hexagonal Ag-Cu-Ga compound AgCuGa (#187); r2SCAN; lattice constant a: 4.288 Å; lattice constant c: 2.796 Å